Relaxed structures from a DFT study of P substituting for Si at the coincidence interface of tetragonal WSi2(110) with Si-terminated 3C-SiC(111)

They can include metastable forms and reference structures, such as a clean host or a free molecule. Learned potentials proposed many of the starting structures, and made any amorphous part.

A periodic cell (C36PSi83W24), relaxed in r2SCAN with the first 30 atoms held:
144
Lattice="9.0288 0 0 4.4595 7.8506 0 -0.4558 -0.2653 24.1476" pbc="T T T"
Si -0.055 -0.036 20.827
Si 7.448 2.585 20.827
Si 1.467 2.605 20.884
Si 4.468 2.589 20.877
Si 2.936 5.221 20.877
Si 5.922 5.197 20.877
Si 2.953 -0.04 21.004
Si 5.972 -0.029 20.993
Si 8.93 5.203 21.004
C 8.975 1.719 21.373
C 4.418 4.322 21.438
C 2.96 1.753 21.627
C 5.986 1.76 21.574
C 7.391 4.273 21.568
C 10.493 4.323 21.627
C 5.844 6.931 21.568
C 8.92 6.942 21.581
C 11.993 6.951 21.574
Si 8.912 1.683 23.246
Si 4.374 4.296 23.319
Si 4.36 1.635 23.593
W 6.633 2.965 23.634
Si 11.082 5.598 23.593
W 4.332 6.918 23.634
Si 2.108 0.339 23.692
Si 6.671 0.378 23.738
W 2.113 2.98 23.669
Si 8.842 4.28 23.692
Si 6.616 5.601 23.697
W 8.863 6.909 23.809
Si 5.957 2.609 1.724
Si 10.481 2.597 1.694
Si 3.676 3.891 1.691
Si 8.196 3.871 1.746
Si 3.688 6.508 1.724
Si 5.891 7.83 1.745
W 3.709 1.28 1.802
W 8.225 1.284 1.809
W 5.932 5.204 1.785
W 10.451 5.209 1.802
Si 8.182 6.513 1.809
Si 10.441 7.828 1.808
Si 2.588 0.633 4.026
Si 7.114 0.638 4.027
Si 4.824 1.934 4.028
Si 9.343 1.935 4.035
W 2.563 3.244 4.035
W 7.077 3.245 4.039
Si 4.812 4.553 4.017
Si 9.334 4.555 4.026
Si 7.044 5.852 4.021
Si 11.569 5.857 4.028
W 4.793 7.168 4.039
W 9.309 7.17 4.059
Si 1.452 -0.026 6.303
Si 5.971 -0.027 6.305
W 3.701 1.29 6.294
W 8.222 1.283 6.293
Si 1.444 2.593 6.315
Si 5.958 2.592 6.302
Si 3.67 3.889 6.305
Si 8.2 3.894 6.303
W 5.931 5.205 6.279
W 10.454 5.199 6.294
Si 3.673 6.519 6.302
Si 8.194 6.522 6.306
W 7.083 3.236 8.527
Si 4.793 4.543 8.532
Si 7.071 5.869 8.53
W 4.788 7.179 8.527
W 9.309 7.171 8.514
Si 2.595 0.634 8.598
Si 7.105 0.633 8.594
Si 4.83 1.919 8.602
Si 9.337 1.932 8.648
W 2.549 3.237 8.583
Si 9.338 4.562 8.598
Si 11.559 5.871 8.602
W 5.936 5.208 10.634
Si 1.463 -0.034 10.811
W 3.765 1.238 10.83
W 8.174 1.256 10.808
Si 5.961 2.662 10.832
Si 3.666 3.886 10.826
Si 8.198 3.907 10.811
W 10.44 5.28 10.83
Si 3.735 6.487 10.832
Si 8.144 6.493 10.803
P 5.974 -0.025 11.141
Si 1.439 2.59 11.112
Si 5.949 5.214 13.158
Si -0.072 0.033 13.27
Si 3.033 0.056 13.286
Si 4.402 2.516 13.269
Si 7.499 2.537 13.27
Si 2.84 5.201 13.269
Si 9.053 5.225 13.286
Si 5.989 -0.018 13.399
Si 1.452 2.596 13.459
C 4.42 4.324 13.83
C 7.484 4.335 13.85
C 5.943 6.982 13.851
C 5.961 1.73 13.957
C 11.955 6.944 13.957
C 8.948 6.959 13.983
C 2.947 1.727 14.083
C 8.976 1.72 14.05
C 10.464 4.325 14.083
Si 5.959 1.722 15.847
Si 4.433 4.331 15.763
Si 7.469 4.338 15.789
Si 11.947 6.947 15.847
Si 5.938 6.968 15.789
Si 2.96 1.721 15.923
Si 8.973 1.719 15.907
Si 10.465 4.339 15.923
Si 8.94 6.954 15.865
C 5.947 3.477 16.428
C 4.438 6.069 16.428
C 1.457 0.835 16.516
C 4.473 0.837 16.529
C 7.457 0.836 16.491
C 2.962 3.475 16.511
C 8.951 3.47 16.516
C 7.435 6.078 16.47
C 10.443 6.091 16.529
Si 5.947 3.467 18.328
Si 4.43 6.074 18.328
Si 1.457 0.839 18.387
Si 4.465 0.828 18.416
Si 7.457 0.836 18.367
Si 2.955 3.471 18.375
Si 8.956 3.468 18.387
Si 7.438 6.08 18.387
Si 10.432 6.089 18.416
C -0.056 -0.041 18.962
C 1.456 2.598 19.003
C 4.455 2.579 19.002
C 7.443 2.587 18.962
C 2.921 5.216 19.002
C 5.933 5.204 18.988
C 2.947 -0.029 19.074
C 5.978 -0.025 19.081
C 8.937 5.193 19.074

A periodic cell (C36PSi83W24), relaxed in r2SCAN with the first 30 atoms held:
144
Lattice="9.0288 0 0 4.4595 7.8506 0 -0.4558 -0.2653 24.1476" pbc="T T T"
Si -0.055 -0.036 20.827
Si 7.448 2.585 20.827
Si 1.467 2.605 20.884
Si 4.468 2.589 20.877
Si 2.936 5.221 20.877
Si 5.922 5.197 20.877
Si 2.953 -0.04 21.004
Si 5.972 -0.029 20.993
Si 8.93 5.203 21.004
C 8.975 1.719 21.373
C 4.418 4.322 21.438
C 2.96 1.753 21.627
C 5.986 1.76 21.574
C 7.391 4.273 21.568
C 10.493 4.323 21.627
C 5.844 6.931 21.568
C 8.92 6.942 21.581
C 11.993 6.951 21.574
Si 8.912 1.683 23.246
Si 4.374 4.296 23.319
Si 4.36 1.635 23.593
W 6.633 2.965 23.634
Si 11.082 5.598 23.593
W 4.332 6.918 23.634
Si 2.108 0.339 23.692
Si 6.671 0.378 23.738
W 2.113 2.98 23.669
Si 8.842 4.28 23.692
Si 6.616 5.601 23.697
W 8.863 6.909 23.809
Si 1.434 -0.02 1.744
Si 1.454 2.597 1.693
Si 5.959 2.609 1.725
Si 3.679 3.892 1.689
Si 8.198 3.872 1.745
Si 3.69 6.508 1.725
W 3.711 1.28 1.801
W 8.227 1.284 1.808
W 5.936 5.205 1.784
W 10.453 5.21 1.801
Si 8.184 6.514 1.811
Si 10.442 7.828 1.809
Si 2.592 0.634 4.025
Si 7.116 0.637 4.027
Si 4.829 1.934 4.028
Si 9.345 1.934 4.033
W 2.568 3.245 4.03
W 7.081 3.245 4.038
Si 4.819 4.555 4.015
Si 9.338 4.556 4.025
Si 7.051 5.854 4.023
Si 11.574 5.858 4.028
W 4.797 7.169 4.037
W 9.314 7.171 4.06
Si 1.461 -0.027 6.302
Si 5.977 -0.026 6.33
W 3.716 1.277 6.291
W 8.229 1.284 6.293
Si 1.45 2.595 6.287
Si 5.965 2.591 6.302
Si 3.68 3.892 6.296
Si 8.205 3.898 6.302
W 5.944 5.209 6.277
W 10.453 5.215 6.291
Si 3.678 6.522 6.302
Si 8.203 6.525 6.314
W 7.09 3.234 8.527
W 2.58 3.252 8.492
Si 4.804 4.547 8.519
Si 7.081 5.871 8.542
W 4.792 7.182 8.527
Si 2.587 0.653 8.6
Si 4.823 1.929 8.604
Si 9.353 1.939 8.583
Si 9.352 4.541 8.6
Si 11.566 5.856 8.604
W 9.326 7.178 8.587
Si 7.119 0.639 8.655
W 5.941 5.207 10.633
Si 1.464 -0.07 10.807
W 3.663 1.321 10.83
W 8.266 1.306 10.816
Si 5.964 2.625 10.841
Si 3.697 3.902 10.776
Si 8.17 3.922 10.807
W 10.465 5.147 10.83
Si 3.706 6.503 10.841
Si 8.174 6.508 10.841
Si 5.983 -0.022 11.019
P 1.449 2.594 11.258
Si 5.939 5.208 13.162
Si -0.078 0.028 13.272
Si 3.021 0.047 13.291
Si 4.393 2.515 13.263
Si 7.492 2.534 13.272
Si 2.834 5.193 13.263
Si 9.04 5.219 13.291
Si 5.975 -0.026 13.363
Si 1.432 2.584 13.51
C 4.411 4.318 13.832
C 5.951 1.724 13.948
C 7.474 4.33 13.855
C 11.944 6.939 13.948
C 5.934 6.976 13.855
C 8.939 6.954 13.983
C 2.939 1.721 14.086
C 8.96 1.711 14.068
C 10.455 4.321 14.086
Si 5.953 1.717 15.839
Si 4.427 4.327 15.761
Si 7.462 4.335 15.792
Si 11.94 6.944 15.839
Si 5.932 6.963 15.792
Si 2.955 1.716 15.929
Si 8.961 1.712 15.92
Si 10.458 4.337 15.929
Si 8.934 6.951 15.863
C 5.941 3.472 16.428
C 4.431 6.066 16.427
C 1.45 0.83 16.52
C 4.468 0.833 16.528
C 7.447 0.83 16.494
C 2.957 3.472 16.512
C 8.945 3.467 16.52
C 7.43 6.075 16.473
C 10.438 6.089 16.528
Si 5.943 3.464 18.327
Si 4.425 6.072 18.327
Si 1.453 0.837 18.389
Si 4.462 0.826 18.416
Si 7.452 0.833 18.368
Si 2.952 3.469 18.375
Si 8.952 3.466 18.389
Si 7.434 6.078 18.388
Si 10.428 6.087 18.416
C -0.06 -0.043 18.962
C 1.453 2.597 19.004
C 4.452 2.576 19.003
C 7.44 2.584 18.963
C 2.917 5.214 19.003
C 5.929 5.202 18.988
C 2.944 -0.031 19.075
C 5.974 -0.028 19.082
C 8.934 5.191 19.075

A periodic cell (C36PSi83W24), relaxed in r2SCAN with the first 30 atoms held:
144
Lattice="9.0288 0 0 4.4595 7.8506 0 -0.4558 -0.2653 24.1476" pbc="T T T"
Si -0.055 -0.036 20.827
Si 7.448 2.585 20.827
Si 1.467 2.605 20.884
Si 4.468 2.589 20.877
Si 2.936 5.221 20.877
Si 5.922 5.197 20.877
Si 2.953 -0.04 21.004
Si 5.972 -0.029 20.993
Si 8.93 5.203 21.004
C 8.975 1.719 21.373
C 4.418 4.322 21.438
C 2.96 1.753 21.627
C 5.986 1.76 21.574
C 7.391 4.273 21.568
C 10.493 4.323 21.627
C 5.844 6.931 21.568
C 8.92 6.942 21.581
C 11.993 6.951 21.574
Si 8.912 1.683 23.246
Si 4.374 4.296 23.319
Si 4.36 1.635 23.593
W 6.633 2.965 23.634
Si 11.082 5.598 23.593
W 4.332 6.918 23.634
Si 2.108 0.339 23.692
Si 6.671 0.378 23.738
W 2.113 2.98 23.669
Si 8.842 4.28 23.692
Si 6.616 5.601 23.697
W 8.863 6.909 23.809
Si 1.453 2.595 1.695
Si 5.958 2.606 1.726
Si 3.677 3.889 1.692
Si 8.197 3.869 1.747
Si 3.689 6.505 1.726
Si 5.892 7.828 1.746
W 3.71 1.277 1.804
W 8.225 1.281 1.811
W 5.933 5.202 1.787
W 10.451 5.207 1.804
Si 8.183 6.511 1.811
Si 10.441 7.825 1.81
Si 2.589 0.629 4.027
Si 7.115 0.633 4.031
Si 4.825 1.929 4.03
Si 9.344 1.93 4.038
W 2.565 3.24 4.038
W 7.078 3.241 4.043
Si 4.816 4.55 4.019
Si 9.336 4.551 4.028
Si 7.047 5.848 4.024
Si 11.571 5.853 4.03
W 4.795 7.163 4.043
W 9.311 7.165 4.063
Si 1.455 -0.033 6.309
Si 5.973 -0.034 6.319
W 3.705 1.276 6.296
W 8.224 1.279 6.299
Si 1.446 2.586 6.312
Si 5.963 2.586 6.306
Si 3.673 3.883 6.301
Si 8.201 3.89 6.3
W 5.937 5.199 6.287
W 10.453 5.199 6.302
Si 3.676 6.514 6.306
Si 8.195 6.517 6.31
W 7.068 3.224 8.549
Si 4.786 4.543 8.528
W 4.796 7.168 8.541
Si 2.592 0.631 8.606
Si 7.111 0.617 8.622
Si 4.823 1.917 8.58
Si 9.342 1.932 8.641
W 2.556 3.228 8.556
Si 9.339 4.547 8.6
Si 7.075 5.858 8.55
Si 11.568 5.853 8.607
W 9.32 7.171 8.556
W 5.945 5.16 10.642
Si 1.47 -0.039 10.822
W 3.744 1.296 10.831
W 8.19 1.3 10.804
P 5.977 2.63 10.787
Si 3.642 3.904 10.838
Si 8.24 3.925 10.83
W 10.453 5.215 10.824
Si 3.714 6.507 10.84
Si 8.171 6.514 10.828
Si 5.986 -0.077 11.012
Si 1.451 2.575 11.11
Si 5.946 5.22 13.169
Si -0.075 0.033 13.273
Si 3.036 0.06 13.29
Si 4.398 2.524 13.262
Si 7.507 2.538 13.272
Si 2.837 5.207 13.266
Si 9.053 5.228 13.286
Si 5.98 -0.007 13.355
Si 1.452 2.595 13.462
C 4.417 4.33 13.83
C 7.483 4.337 13.847
C 5.96 1.74 13.944
C 5.943 6.987 13.85
C 11.947 6.952 13.949
C 8.948 6.962 13.98
C 2.949 1.73 14.085
C 8.977 1.719 14.055
C 10.463 4.327 14.081
Si 5.959 1.726 15.835
Si 4.431 4.334 15.762
Si 7.468 4.339 15.789
Si 5.938 6.97 15.791
Si 11.943 6.951 15.839
Si 2.961 1.723 15.924
Si 8.973 1.718 15.911
Si 10.464 4.342 15.922
Si 8.941 6.957 15.861
C 5.946 3.479 16.427
C 4.435 6.073 16.425
C 1.457 0.836 16.518
C 4.474 0.839 16.526
C 7.455 0.839 16.489
C 2.961 3.477 16.511
C 8.951 3.471 16.515
C 7.435 6.08 16.468
C 10.443 6.093 16.527
Si 5.946 3.468 18.326
Si 4.428 6.075 18.326
Si 1.457 0.84 18.388
Si 4.466 0.829 18.414
Si 7.456 0.837 18.365
Si 2.955 3.472 18.374
Si 8.955 3.469 18.387
Si 7.438 6.081 18.387
Si 10.432 6.09 18.415
C -0.057 -0.04 18.962
C 1.456 2.599 19.004
C 4.455 2.579 19.002
C 7.443 2.588 18.962
C 2.92 5.217 19.002
C 5.932 5.205 18.988
C 2.948 -0.028 19.073
C 5.977 -0.025 19.081
C 8.937 5.193 19.073

A periodic cell (C36PSi83W24), relaxed in r2SCAN with the first 30 atoms held:
144
Lattice="9.0288 0 0 4.4595 7.8506 0 -0.4558 -0.2653 24.1476" pbc="T T T"
Si -0.055 -0.036 20.827
Si 7.448 2.585 20.827
Si 1.467 2.605 20.884
Si 4.468 2.589 20.877
Si 2.936 5.221 20.877
Si 5.922 5.197 20.877
Si 2.953 -0.04 21.004
Si 5.972 -0.029 20.993
Si 8.93 5.203 21.004
C 8.975 1.719 21.373
C 4.418 4.322 21.438
C 2.96 1.753 21.627
C 5.986 1.76 21.574
C 7.391 4.273 21.568
C 10.493 4.323 21.627
C 5.844 6.931 21.568
C 8.92 6.942 21.581
C 11.993 6.951 21.574
Si 8.912 1.683 23.246
Si 4.374 4.296 23.319
Si 4.36 1.635 23.593
W 6.633 2.965 23.634
Si 11.082 5.598 23.593
W 4.332 6.918 23.634
Si 2.108 0.339 23.692
Si 6.671 0.378 23.738
W 2.113 2.98 23.669
Si 8.842 4.28 23.692
Si 6.616 5.601 23.697
W 8.863 6.909 23.809
Si 1.433 -0.018 1.746
Si 5.958 2.612 1.726
Si 10.482 2.599 1.695
Si 3.678 3.894 1.691
Si 8.197 3.874 1.747
Si 3.689 6.511 1.726
Si 5.981 -0.02 1.809
W 3.71 1.282 1.803
W 8.226 1.286 1.811
W 5.934 5.207 1.787
W 10.452 5.212 1.803
Si 8.183 6.516 1.812
Si 2.591 0.639 4.028
Si 7.115 0.643 4.03
Si 4.827 1.939 4.029
Si 9.344 1.939 4.037
W 2.565 3.25 4.037
W 7.079 3.25 4.043
Si 4.816 4.559 4.019
Si 9.337 4.56 4.028
Si 7.047 5.858 4.024
Si 11.571 5.862 4.029
W 4.796 7.173 4.042
W 9.312 7.176 4.063
Si 1.455 -0.021 6.305
Si 5.975 -0.018 6.323
W 3.71 1.293 6.295
W 8.226 1.288 6.299
Si 1.449 2.602 6.306
Si 5.963 2.599 6.308
Si 3.677 3.897 6.303
Si 8.201 3.902 6.305
W 5.936 5.215 6.287
W 10.455 5.213 6.302
Si 3.675 6.526 6.298
Si 8.2 6.531 6.307
W 7.08 3.249 8.54
Si 4.798 4.557 8.542
Si 7.089 5.872 8.537
W 4.809 7.193 8.549
Si 2.595 0.648 8.577
Si 7.113 0.64 8.643
Si 4.827 1.936 8.612
Si 9.343 1.956 8.615
W 2.558 3.247 8.557
Si 9.338 4.566 8.599
Si 11.566 5.871 8.607
W 9.322 7.19 8.555
W 5.934 5.258 10.643
P 1.452 -0.044 10.761
W 3.69 1.26 10.831
W 8.247 1.266 10.802
Si 5.958 2.635 10.847
Si 3.673 3.887 10.824
Si 8.195 3.905 10.815
W 10.452 5.22 10.824
Si 8.207 6.493 10.847
Si 3.666 6.49 10.852
Si 5.973 -0.004 11.02
Si 1.439 2.646 11.091
Si 5.944 5.21 13.168
Si -0.087 0.017 13.271
Si 3.03 0.035 13.284
Si 4.397 2.51 13.268
Si 7.491 2.537 13.272
Si 2.834 5.195 13.265
Si 9.047 5.218 13.29
Si 5.976 -0.028 13.369
Si 1.448 2.574 13.453
C 4.414 4.317 13.828
C 5.933 6.978 13.849
C 7.478 4.331 13.855
C 5.955 1.724 13.951
C 8.966 1.71 14.045
C 8.943 6.948 13.99
C 11.942 6.936 13.958
C 2.946 1.713 14.079
C 10.46 4.31 14.075
Si 5.955 1.716 15.841
Si 4.428 4.325 15.762
Si 7.464 4.334 15.792
Si 11.94 6.941 15.844
Si 5.933 6.962 15.787
Si 2.958 1.713 15.921
Si 8.967 1.712 15.906
Si 10.461 4.331 15.919
Si 8.937 6.947 15.866
C 5.943 3.471 16.428
C 4.433 6.064 16.428
C 1.452 0.829 16.514
C 4.47 0.831 16.528
C 7.452 0.83 16.49
C 2.958 3.468 16.509
C 8.947 3.464 16.514
C 7.43 6.074 16.472
C 10.439 6.083 16.529
Si 5.944 3.464 18.327
Si 4.427 6.07 18.327
Si 1.454 0.836 18.385
Si 4.463 0.825 18.415
Si 7.455 0.833 18.366
Si 2.953 3.467 18.373
Si 8.953 3.464 18.386
Si 7.435 6.077 18.387
Si 10.43 6.084 18.415
C -0.058 -0.044 18.962
C 1.454 2.595 19.003
C 4.453 2.575 19.002
C 7.441 2.584 18.962
C 2.919 5.212 19.003
C 5.93 5.201 18.989
C 2.945 -0.032 19.073
C 5.976 -0.029 19.081
C 8.934 5.189 19.074

A periodic cell (C36PSi83W24), relaxed in r2SCAN with the first 30 atoms held:
144
Lattice="9.0288 0 0 4.4595 7.8506 0 -0.4558 -0.2653 24.1476" pbc="T T T"
Si -0.055 -0.036 20.827
Si 7.448 2.585 20.827
Si 1.467 2.605 20.884
Si 4.468 2.589 20.877
Si 2.936 5.221 20.877
Si 5.922 5.197 20.877
Si 2.953 -0.04 21.004
Si 5.972 -0.029 20.993
Si 8.93 5.203 21.004
C 8.975 1.719 21.373
C 4.418 4.322 21.438
C 2.96 1.753 21.627
C 5.986 1.76 21.574
C 7.391 4.273 21.568
C 10.493 4.323 21.627
C 5.844 6.931 21.568
C 8.92 6.942 21.581
C 11.993 6.951 21.574
Si 8.912 1.683 23.246
Si 4.374 4.296 23.319
Si 4.36 1.635 23.593
W 6.633 2.965 23.634
Si 11.082 5.598 23.593
W 4.332 6.918 23.634
Si 2.108 0.339 23.692
Si 6.671 0.378 23.738
W 2.113 2.98 23.669
Si 8.842 4.28 23.692
Si 6.616 5.601 23.697
W 8.863 6.909 23.809
Si 1.454 2.596 1.695
Si 5.959 2.608 1.726
Si 3.678 3.89 1.691
Si 8.197 3.87 1.746
Si 3.689 6.507 1.725
Si 5.893 7.83 1.746
W 3.711 1.279 1.803
W 8.226 1.283 1.811
W 5.934 5.204 1.787
W 10.452 5.208 1.803
Si 8.184 6.513 1.811
Si 10.441 7.827 1.809
Si 2.592 0.633 4.027
Si 7.117 0.637 4.029
Si 4.827 1.933 4.029
Si 9.345 1.933 4.037
W 2.567 3.243 4.039
W 7.08 3.244 4.042
Si 4.816 4.553 4.016
Si 9.338 4.554 4.027
Si 7.048 5.852 4.023
Si 11.573 5.856 4.029
W 4.796 7.167 4.042
W 9.313 7.17 4.064
Si 1.456 -0.028 6.302
Si 5.979 -0.027 6.313
W 3.712 1.281 6.302
W 8.227 1.282 6.301
Si 1.45 2.593 6.309
Si 5.963 2.591 6.306
Si 3.678 3.889 6.306
Si 8.203 3.893 6.302
W 5.937 5.204 6.281
W 10.455 5.207 6.302
Si 3.678 6.518 6.306
Si 8.201 6.522 6.308
W 7.083 3.241 8.527
Si 4.803 4.544 8.547
Si 7.072 5.865 8.518
W 4.796 7.171 8.527
Si 2.581 0.642 8.593
Si 7.115 0.635 8.633
Si 4.829 1.928 8.605
Si 9.348 1.934 8.632
W 2.559 3.238 8.569
Si 9.341 4.54 8.593
Si 11.569 5.859 8.605
W 9.313 7.169 8.58
W 5.966 5.221 10.644
Si 1.441 -0.025 10.843
W 3.714 1.218 10.831
W 8.229 1.283 10.799
Si 5.967 2.626 10.836
Si 3.683 3.892 10.831
Si 8.199 3.878 10.844
W 10.402 5.241 10.83
Si 3.71 6.504 10.836
P 8.207 6.526 10.776
Si 6.026 0.001 11.025
Si 1.46 2.599 11.091
Si 5.95 5.214 13.165
Si -0.076 0.028 13.271
Si 3.019 0.057 13.288
Si 4.403 2.514 13.271
Si 7.494 2.537 13.271
Si 2.838 5.203 13.271
Si 9.047 5.213 13.288
Si 5.971 -0.029 13.361
Si 1.454 2.597 13.457
C 4.418 4.322 13.827
C 7.479 4.33 13.859
C 5.936 6.98 13.858
C 5.957 1.723 13.951
C 8.975 1.72 14.043
C 11.946 6.945 13.951
C 8.932 6.95 13.974
C 2.947 1.728 14.084
C 10.464 4.325 14.084
Si 5.957 1.719 15.84
Si 4.431 4.33 15.764
Si 7.466 4.337 15.793
Si 11.943 6.947 15.84
Si 5.936 6.966 15.793
Si 2.959 1.721 15.924
Si 8.972 1.718 15.905
Si 10.464 4.339 15.924
Si 8.935 6.951 15.856
C 5.944 3.474 16.428
C 4.434 6.069 16.428
C 1.455 0.834 16.516
C 4.471 0.834 16.525
C 7.456 0.835 16.488
C 2.961 3.474 16.513
C 8.95 3.469 16.516
C 7.432 6.077 16.473
C 10.44 6.092 16.526
Si 5.945 3.466 18.327
Si 4.428 6.073 18.327
Si 1.456 0.839 18.387
Si 4.464 0.826 18.414
Si 7.456 0.836 18.365
Si 2.954 3.47 18.375
Si 8.955 3.467 18.387
Si 7.437 6.079 18.388
Si 10.43 6.089 18.414
C -0.057 -0.041 18.962
C 1.455 2.598 19.004
C 4.454 2.577 19.003
C 7.442 2.586 18.962
C 2.919 5.215 19.003
C 5.931 5.203 18.989
C 2.946 -0.03 19.074
C 5.977 -0.026 19.08
C 8.936 5.192 19.074

A periodic cell (C36PSi83W24), relaxed in r2SCAN with the first 30 atoms held:
144
Lattice="9.0288 0 0 4.4595 7.8506 0 -0.4558 -0.2653 24.1476" pbc="T T T"
Si -0.055 -0.036 20.827
Si 7.448 2.585 20.827
Si 1.467 2.605 20.884
Si 4.468 2.589 20.877
Si 2.936 5.221 20.877
Si 5.922 5.197 20.877
Si 2.953 -0.04 21.004
Si 5.972 -0.029 20.993
Si 8.93 5.203 21.004
C 8.975 1.719 21.373
C 4.418 4.322 21.438
C 2.96 1.753 21.627
C 5.986 1.76 21.574
C 7.391 4.273 21.568
C 10.493 4.323 21.627
C 5.844 6.931 21.568
C 8.92 6.942 21.581
C 11.993 6.951 21.574
Si 8.912 1.683 23.246
Si 4.374 4.296 23.319
Si 4.36 1.635 23.593
W 6.633 2.965 23.634
Si 11.082 5.598 23.593
W 4.332 6.918 23.634
Si 2.108 0.339 23.692
Si 6.671 0.378 23.738
W 2.113 2.98 23.669
Si 8.842 4.28 23.692
Si 6.616 5.601 23.697
W 8.863 6.909 23.809
Si 5.957 2.608 1.725
Si 10.481 2.596 1.694
Si 3.676 3.89 1.69
Si 8.195 3.87 1.746
Si 3.688 6.507 1.725
Si 5.891 7.83 1.745
W 3.709 1.279 1.803
W 8.225 1.282 1.811
W 5.932 5.203 1.786
W 10.45 5.208 1.803
Si 8.182 6.513 1.81
Si 10.439 7.827 1.81
Si 2.588 0.632 4.026
Si 7.113 0.636 4.029
Si 4.823 1.932 4.028
Si 9.341 1.932 4.036
W 2.563 3.242 4.037
W 7.077 3.243 4.041
Si 4.813 4.552 4.017
Si 9.334 4.554 4.027
Si 7.046 5.852 4.021
Si 11.568 5.855 4.028
W 4.793 7.167 4.041
W 9.309 7.169 4.064
Si 1.452 -0.03 6.304
Si 5.97 -0.029 6.32
W 3.702 1.285 6.3
W 8.221 1.281 6.299
Si 1.44 2.59 6.297
Si 5.96 2.59 6.301
Si 3.67 3.887 6.301
Si 8.197 3.894 6.305
W 5.934 5.205 6.28
W 10.452 5.2 6.301
Si 3.673 6.519 6.301
Si 8.193 6.52 6.311
W 7.079 3.24 8.527
Si 4.8 4.545 8.508
W 4.791 7.171 8.527
Si 2.588 0.634 8.594
Si 7.105 0.632 8.636
Si 4.836 1.917 8.598
Si 9.339 1.932 8.628
W 2.565 3.244 8.582
Si 9.335 4.554 8.594
Si 7.068 5.865 8.554
Si 11.562 5.874 8.598
W 9.315 7.173 8.564
W 5.909 5.191 10.645
Si 1.461 -0.036 10.809
W 3.711 1.321 10.825
W 8.209 1.274 10.802
P 3.63 3.864 10.773
Si 8.196 3.905 10.809
W 10.488 5.191 10.825
Si 8.155 6.498 10.832
Si 5.986 2.61 10.865
Si 3.703 6.532 10.865
Si 5.96 -0.034 11.009
Si 1.397 2.565 11.112
Si 5.944 5.21 13.164
Si -0.073 0.033 13.271
Si 3.028 0.052 13.292
Si 4.42 2.517 13.269
Si 7.498 2.535 13.271
Si 2.849 5.216 13.269
Si 9.047 5.222 13.292
Si 5.98 -0.024 13.367
Si 1.46 2.601 13.459
C 4.417 4.321 13.828
C 7.482 4.332 13.852
C 5.94 6.981 13.852
C 5.966 1.723 13.96
C 8.981 1.723 14.047
C 8.942 6.955 13.982
C 11.951 6.952 13.96
C 2.956 1.728 14.079
C 10.469 4.332 14.079
Si 5.962 1.719 15.845
Si 4.433 4.331 15.76
Si 7.468 4.337 15.791
Si 5.938 6.967 15.791
Si 11.946 6.95 15.845
Si 2.963 1.721 15.922
Si 8.975 1.719 15.907
Si 10.467 4.342 15.922
Si 8.939 6.953 15.864
C 5.947 3.476 16.427
C 4.437 6.069 16.427
C 1.458 0.835 16.514
C 4.474 0.836 16.529
C 7.46 0.838 16.494
C 2.962 3.475 16.51
C 8.953 3.471 16.514
C 7.434 6.078 16.471
C 10.443 6.093 16.529
Si 5.947 3.467 18.327
Si 4.43 6.073 18.327
Si 1.458 0.839 18.386
Si 4.466 0.827 18.416
Si 7.459 0.837 18.367
Si 2.955 3.47 18.374
Si 8.956 3.468 18.386
Si 7.438 6.08 18.388
Si 10.432 6.09 18.416
C -0.055 -0.041 18.962
C 1.456 2.598 19.003
C 4.455 2.578 19.002
C 7.444 2.588 18.962
C 2.921 5.216 19.002
C 5.933 5.203 18.989
C 2.948 -0.029 19.074
C 5.978 -0.025 19.081
C 8.937 5.193 19.074
